We ran SG4 on nickel on the platinum site (Ni_Pt) (11-fold site) in Pt2Si [P-62m] (with 8.33% nickel) and found that its near-Fermi-level density of states (DOS, window half-width ≈ 0.4 eV) is 0.233 states/eV per atom.
When In3Au2Mg3Ge [Cm] is calculated with DFT-PBEsol, the near-Fermi-level density of states (DOS, window half-width ≈ 0.4 eV) is 0.347 states/eV per atom.
When neutral gallium on the palladium site (Ga_Pd) in GaPd3Ca2 [R-3m] (24-atom supercell) is calculated with DFT (r2SCAN), the near-Fermi-level density of states (DOS, window half-width ≈ 0.4 eV) is 0.401 states/eV per atom.
We ran DFT (r2SCAN) on nickel on the tungsten site (Ni_W) in W2B [I4/mcm] (1 out of 16) and found that its near-Fermi-level density of states (DOS, window half-width ≈ 0.4 eV) is 0.448 states/eV per atom.
When Ni2ZrGe3 [I4/mmm] is calculated with DFT-PBEsol, the near-Fermi-level density of states (DOS, window half-width ≈ 0.4 eV) is 0.407 states/eV per atom.
When neutral germanium on the palladium site (Ge_Pd) in PdCoCaGe2 [I-4m2] (25-atom supercell) is calculated with DFT-PBEsol, the near-Fermi-level density of states (DOS, window half-width ≈ 0.4 eV) is 0.636 states/eV per atom, the DOS spin polarization near EF is -2.91 %, the total spin moment per cell is 1.833 μB and the max. atomic spin moment ms is 0.587 μB.
When CoSe [R3m] is calculated with DFT (LDA), the near-Fermi-level density of states (DOS, window half-width ≈ 0.4 eV) is 0.924 states/eV per atom.
When gold on the platinum site (Au_Pt) in B20 AlPt (1 out of 32) is calculated with DFT-PBEsol, the near-Fermi-level density of states (DOS, window half-width ≈ 0.4 eV) is 0.162 states/eV per atom.